Relaxed structures from a DFT study of a free-standing (010) film of 5 cation layers cut from polar orthorhombic (Pca21) ZrO2; polar axis c, bare

They can include metastable forms, forms that only their symmetry keeps from distorting, and reference structures, such as a clean host or a free molecule. Many lattices were held, and may come from another functional. Learned potentials proposed many of the starting structures, and made any amorphous part.

A film (20 O and 10 Zr atoms), relaxed in r2SCAN+rVV10:
30
Lattice="5.0847 0 0 0 5.2732 0 0 0 26.2" pbc="T T F"
O 4.483 0.773 7.017
O 1.935 1.768 7.008
Zr 1.056 0.303 8.017
Zr 3.6 2.251 7.991
O 4.909 3.798 8.814
O 2.368 4.02 8.865
O 2.428 1.284 9.431
O 4.962 1.3 9.441
Zr 1.117 2.841 10.268
Zr 3.662 5.027 10.298
O 0.5 4.572 11.194
O 2.96 3.294 11.319
O 3.019 0.603 12
O 0.451 1.914 12.066
Zr 1.154 0.171 13.005
Zr 3.759 2.48 12.986
O 4.744 4.144 13.699
O 2.453 1.426 14.199
O 2.257 4.008 14.404
O 5.054 1.291 14.593
Zr 3.711 5.113 15.374
Zr 1.373 2.504 15.677
O 4.939 3.789 16.286
O 2.785 1.287 16.632
O 2.53 3.971 17.178
O 0.347 1.492 17.387
Zr 4.051 2.827 18.097
Zr 1.641 0.25 18.257
O 0.16 4.188 18.95
O 2.847 1.527 19.192

A film (20 O and 10 Zr atoms), relaxed in r2SCAN+rVV10:
30
Lattice="5.0847 0 0 0 5.2732 0 0 0 26.2" pbc="T T F"
O 4.765 0.89 7.017
O 2.23 1.887 7.005
Zr 1.349 0.414 7.994
Zr 3.886 2.364 8.01
O 2.648 4.132 8.826
O 0.114 3.911 8.858
O 0.178 1.383 9.445
O 2.711 1.37 9.423
Zr 1.414 2.905 10.308
Zr 3.946 5.094 10.262
O 3.311 3.385 11.228
O 0.699 4.64 11.304
O 3.279 0.807 11.992
O 0.8 2.094 12.069
Zr 1.548 0.165 12.957
Zr 4.006 2.468 13.024
O 2.812 4.049 13.771
O 0.107 0.977 14.172
O 2.666 1.349 14.549
O 0.122 3.647 14.469
Zr 3.906 4.979 15.424
Zr 1.189 2.335 15.652
O 2.538 3.741 16.34
O 4.802 1.237 16.616
O 4.946 3.962 17.218
O 2.165 1.378 17.395
Zr 3.475 2.779 18.126
Zr 0.822 0.186 18.279
O 2.259 4.097 19.004
O 4.7 1.471 19.195

A film (20 O and 10 Zr atoms), relaxed in r2SCAN+rVV10:
30
Lattice="5.0847 0 0 0 5.2732 0 0 0 26.7" pbc="T T F"
O 1.714 4.129 7.017
O 4.488 1.557 7.333
Zr 2.933 2.845 7.927
Zr 0.566 0.15 8.144
O 4.181 4.151 8.688
O 2.129 1.276 9.06
O 1.8 3.831 9.611
O 4.887 0.923 10.079
Zr 3.26 4.998 10.527
Zr 0.999 2.354 10.863
O 4.478 3.574 11.307
O 2.552 1.251 11.816
O 2.131 3.951 12.219
O 0.21 1.617 12.749
Zr 3.659 2.824 13.167
Zr 1.42 0.187 13.533
O 4.869 4.255 13.951
O 2.948 1.315 14.481
O 2.526 3.889 14.884
O 0.601 0.94 15.392
Zr 4.079 4.993 15.837
Zr 1.818 2.363 16.172
O 0.193 3.564 16.622
O 3.278 1.198 17.088
O 2.95 3.916 17.641
O 0.897 1.517 18.012
Zr 4.512 2.79 18.556
Zr 2.145 0.211 18.773
O 0.591 4.196 19.37
O 3.363 1.496 19.683
